The reaction O-H* + WCl5 → O-WCl4* + HCl at a full inhibitor layer of (dimethylamino)trimethylsilane (bound by SiMe3(NMe2) + H* → SiC3H9* + C2H7N; 2.8 per nm²) on a-SiO2 (4.1 OH/nm²) (1.45 nm² cell, gas at 10 Pa) was studied in transition-state theory on rev-vdW-DF2//r2SCAN+rVV10 (remark: not checked against measurements; one patch of a glass that a learned potential made; the slab has a lower form; with estimated vibrations), where its lg(k/s⁻¹) for the reaction starting from the adsorbed state, 400 °C equals -4.0.